surface reaction CH₂C_ads → CHC_ads + H_ads on NiSi(111), Ni/Si termination | RPBE//rev-vdW-DF2 (remark: not checked against measurements) | reaction energy relative to isolated adsorbed species, without coadsorbate interactions 0.53 eV
BN_ads → B_ads + N_ads on TaSi₂(101̄2), Si-terminated | RPBE//rev-vdW-DF2 (remark: not checked against measurements; the surface itself rearranges) | reaction energy relative to isolated adsorbed species, without coadsorbate interactions -0.13 eV
surface reaction C₂H₄_ads → CH₂CH_ads + H_ads on TiN(100), N/Ti termination | rev-vdW-DF2 (remark: not checked against measurements) | reaction energy relative to isolated adsorbed species, without coadsorbate interactions 1.02 eV
bare Ru(0001) slab, reaction HfCl4 → HfCl4* (between the inhibitors) at a full inhibitor layer of ethanol (bound by EtOH → C2H5O* + ½ H2; 5.7 per nm²), 1.57 nm² periodic slab model | rev-vdW-DF2//r2SCAN+rVV10 (remark: not checked against measurements; the inhibitors move aside, over an unknown barrier) | final-state energy with products adsorbed, relative to reactants at infinite separation -1.60 eV
the reaction CH2NH* → CH2N* + H* on Al-terminated RuAl(100) | rev-vdW-DF2 (remark: not checked against measurements) | reaction energy relative to isolated adsorbed species, without coadsorbate interactions 0.29 eV
Langmuir–Hinshelwood step BH₃* + Cl* → BH₂* + HCl* on the (111) surface of Rh precovered with 6.0 Cl per nm², periodic surface cell of 1.01 square nanometres | r2SCAN+rVV10//rev-vdW-DF2 (remark: not checked against measurements; the slab's lower magnetic state isn't used) | reaction energy relative to isolated adsorbed species, without coadsorbate interactions 0.33 eV
otherwise H-terminated Si(001)-2×1 with −3.0% in-plane strain, reaction Cl* + H* → HCl(g) (recombinative desorption) at the two atoms of one dimer (Si-Cl and Si-H), 2.22 nm² simulation cell | ωB97M-V//r2SCAN+rVV10 (remark: not checked against measurements) | overall reaction energy, products separated 3.14 eV | energy of reaction to the adsorbed products (desorption not included) 2.79 eV | desorption energy of the gaseous product 0.35 eV
wz-CoO(0001) with 5.7 bridging OH nm⁻², as a model of the native oxide on cobalt, reaction MoCl5 → MoCl4* + Cl* at a full inhibitor layer of acetic acid (bound by AcOH + OH* → C2H3O2* + H2O; 5.7 per nm²), less one molecule per cell,, 1.40 nm² periodic slab model | HSE06-D3(BJ)//r2SCAN+rVV10 (remark: not checked against measurements; in the adsorbed product the ligand only bridges to the surface; other bonds change too) | final-state energy with products adsorbed, relative to reactants at infinite separation -3.18 eV
borophosphosilicate glass (Si₂₈B₆P₄O₇₅, B:P:Si = 3:2:14), reaction P=O + NH3 → P(NH2)-OH of one molecule with one P=O bond, at one 1.45 Å bond picked for a low transition state, with the attacked P bonded to O at 1.45, O at 1.56, O at 1.57 and O at 1.58 Å, and the double bond's O to P at 1.45 Å, the 1st of 2 such | PBE0-D3(BJ) on r2SCAN+rVV10 geometries (remark: the same calculation in r2SCAN+rVV10 missed its lab check on reaction energies; the glass is a bond-switching model) | energy of the product minus that of the free molecule plus the empty glass 0.42 eV
the reaction Ta(NH3)* → Ta(NH2)* + H* on N-terminated ε-TaN(10-11) | optB88-vdW//rev-vdW-DF2 (remark: this method puts whole depositions too far uphill) | reaction energy relative to isolated adsorbed species, without coadsorbate interactions -1.47 eV
otherwise H-terminated 4H-SiC(0001̄), reaction Cl* + H* → HCl(g) (recombinative desorption) at two neighbouring top atoms (C-Cl and C-H), 0.98 nm² simulation cell | r2SCAN+rVV10 (remark: not checked against measurements) | overall reaction energy, products separated 3.46 eV
reaction SiF* → F* + Si* on Si-terminated C54-TiSi2(111) precovered with 8.8 Si per nm², periodic surface cell of 1.36 square nanometres | optB88-vdW//rev-vdW-DF2 (remark: not checked against measurements) | reaction energy relative to isolated adsorbed species, without coadsorbate interactions 0.13 eV
Mo(110) with 3.6 Cl/nm² on the terrace, etch step *MoO2 + *Cl → MoO2Cl(g) (the Mo is an adatom, and takes Cl from the terrace), in-plane supercell area: 1.12 nm2 | r2SCAN+rVV10 (remark: not checked against measurements; the open-shell product is less sure) | energy of reaction with the products at infinite separation 6.22 eV | product desorption energy 5.79 eV | ΔE_des of the volatile product from its most stable adsorbed configuration located 6.06 eV
reaction Ir(MeCp)(cod)* + O* → Ir(cyclo[CCH2CH2CHCHCH2CH2CH])(MeCp)* + OH* on Ir(111), cod: 1,5-cyclooctadiene | r2SCAN+rVV10//rev-vdW-DF2 (remark: this method puts whole depositions too far uphill) | reaction energy relative to isolated adsorbed species, without coadsorbate interactions -2.71 eV
reaction Ru(CH3C(CH2)C(CH2)CH2)(CO)3* → Ru(CO)3* + CH3C(CH2)C(CH2)CH2* on Ru/Si-terminated CsCl-type RuSi(110) | r2SCAN+rVV10//rev-vdW-DF2 (remark: this method puts whole depositions too far uphill) | reaction energy relative to isolated adsorbed species, without coadsorbate interactions -0.03 eV
Mo(NH₂)Cl₅* rearrangement to Mo(HCl)(NH)Cl₄* over Mo/N-terminated β-Mo₂N(001) | RPBE//rev-vdW-DF2 (remark: this method puts whole depositions too far uphill) | reaction energy relative to isolated adsorbed species, without coadsorbate interactions 0.72 eV
SiN:H (amorphous, H content 20 at.%, model Si₄₄N₆₂H₂₆), reaction Si-N + H2O → Si-OH + H-N of one molecule with one Si-N bond, attack at the Si of one SiN4 unit, 1.8 Å bond taken as typical, leaving N shared by 3 Si at 113° and 140° to this bond | r2SCAN on r2SCAN+rVV10 geometries (remark: the same calculation in r2SCAN+rVV10 missed its lab check on reaction energies; the glass is a bond-switching model; the attacked bond doesn't fully break; includes a lasting rearrangement of the glass) | energy of the product minus that of the free molecule plus the empty glass 1.48 eV
reaction Co(Me-amd)2* + H* → Co(Me-amd)* + HMe-amd* on Si-terminated CoSi2(111), HMe-amd: N,N'-dimethylacetamidine, Me-amd: N,N'-dimethylacetamidinate | optB88-vdW//rev-vdW-DF2 (remark: this method puts whole depositions too far uphill) | reaction energy relative to isolated adsorbed species, without coadsorbate interactions -0.70 eV
methylated a-SiO₂ (SiOCH model) with 2.8 Si-CH₃ and 1.4 OH per nm², reaction CF3COOH → O2CCF3* + H* (opening one of the surface's Si-O bonds), 1.45 nm² periodic slab model | HSE06-D3(BJ)//r2SCAN+rVV10 (remark: not checked against measurements; one patch of a glass that a learned potential made; the slab may have a lower form) | final-state energy with products adsorbed, relative to reactants at infinite separation 0.17 eV
fluorinated α-Al₂O₃ (0001) surface with an F coverage of 15.3 nm⁻², ligand transfer F* + SiCl2(CH3)2 → Cl* + SiFCl(CH3)2, which hands Cl to a top Al atom (originally bonded to 3 O and 3 F), in-plane supercell area: 1.37 nm2 | r2SCAN+rVV10 (remark: not checked against measurements; a surface atom is also pulled from its site) | energy of the adsorbed product state with respect to the separated reactants 1.49 eV
amorphous Si3N4 with 4.3 NH2 and 4.3 NH per nm², reaction Ru(chd)(CO)3 → Ru(chd)(CO)2* + CO (Ru(chd)(CO)3 = tricarbonyl(1,3-cyclohexadiene)ruthenium) at a full inhibitor layer of acetic acid (bound by AcOH + NH2* → C2H3O2* + NH3; 4.3 per nm²), less one molecule per cell,, 1.16 nm² cell | HSE06-D3(BJ)//r2SCAN+rVV10 (remark: not checked against measurements; its edge-sharing tetrahedra may be unusually reactive; one patch of a glass that a learned potential made; the slab has a lower form) | final-state energy with products adsorbed, relative to reactants at infinite separation 0.46 eV | ΔE_rxn (separated reactants → separated products) 0.76 eV
amorphous Ta₂O₅ with 4.7 OH/nm², reaction [C2H5O]* + HfCl4 → Cl* + [C2H5O]HfCl3 at a full inhibitor layer of ethanol (bound by EtOH + OH* → C2H5O* + H2O; 4.7 per nm²), less one molecule per cell,, 1.27 nm² periodic slab model | rev-vdW-DF2//r2SCAN+rVV10 (remark: not checked against measurements; one patch of a glass that a learned potential made; the slab has a lower form) | final-state energy with products adsorbed, relative to reactants at infinite separation -1.12 eV | ΔE_rxn (separated reactants → separated products) 0.03 eV
the reaction Al(N(CH3)3)* → Al* + N(CH3)3* on Al-terminated Al3Ti(110) | rev-vdW-DF2 (remark: this method puts whole depositions too far uphill) | reaction energy relative to isolated adsorbed species, without coadsorbate interactions -0.16 eV
reaction Co(CH3CH(CH2)CH3)Cl* → CoCl* + CH3CH(CH2)CH3* on Al/Co-terminated CoAl(110) | rev-vdW-DF2 (remark: this method puts whole depositions too far uphill; the program warned about an electronic state) | reaction energy relative to isolated adsorbed species, without coadsorbate interactions -0.36 eV